DFT results

[r2SCAN+D3(BJ)] Ga6AlInO12 in P1 (remark: doubtful: it includes the strain energy of another functional's geometry): mixing enthalpy with respect to Cm Ga3AlO6 and Cm Ga3InO6 = -18.46 meV/atom